Calculated properties

LiInSi2O6 pyroxene was studied in r2SCAN, where its crystal density equals 4.03 g/cm3, its energy relative to competing phases equals 0 meV atom⁻¹ and its energy of cohesion equals 5.69 eV per atom. Within HSE06+D3, Nb4O5I10 in P2 is found to have a calculated energy band gap of 1.4 eV. Within r2SCAN+rVV10, NdZnSb2 in P4/nmm is found to have a crystal density of 7.41 g/cm3, an energy relative to competing phases of 91 meV atom⁻¹ and an electronic density of states at the Fermi level N(EF) of 0.43 per eV per atom. Within HSE06, Ca2TiGeO6 in R-3 is found to have a calculated Eg^dir of 4.91 eV, a crystal density of 4.60 g/cm3 and an energy relative to competing phases of 40 meV atom⁻¹. Within PBE, LiMgPtSn in F-43m is found to have a net magnetic moment μ of 0.0 μ_B/atom. Cu2(AsO4)F in C2/c was studied in r2SCAN, where its net magnetic moment μ equals 0.0 μ_B/atom. ZrNb2N in P4/nmm was studied in r2SCAN, where its net magnetic moment μ equals 0.0 μ_B/atom. Within r2SCAN, NaLiTe in Pnma is found to have a B0 of 26 GPa. tetragonal NdVO4 was studied in r2SCAN+rVV10, where its enthalpy of formation equals -3.3 eV per atom. TiCoSi in P-62m was studied in r2SCAN, where its crystal density equals 5.81 g/cm3, its energy relative to competing phases equals 22 meV atom⁻¹, its energy of cohesion equals 5.43 eV per atom and its electronic density of states at the Fermi level N(EF) equals 0.39 per eV per atom. Within r2SCAN, ThOF2 in Pnma is found to have an atomic volume of 14 Å3/atom. Within r2SCAN, RhIrAl2 in Fm-3m is found to have an atomic volume of 13 Å3/atom. RbFe2F6 in Imma was studied in r2SCAN+rVV10, where its net magnetic moment μ equals 0.0 μ_B/atom. Within r2SCAN+rVV10, AgBiPo2 in Pnma is found to have a B0 of 49 GPa. BaCu4S3 in Cmcm was studied in HSE06, where its calculated energy band gap equals 0.9 eV. Measurements on Li2NiF4 (inverse spinel, Fd-3m) find a density of 3.44 g/cm³. Li2NiF4 in Imma was studied in PBE, where its crystal density equals 3.32 g/cm3, its energy relative to competing phases equals -6 meV atom⁻¹ and its energy of cohesion equals 4.23 eV per atom.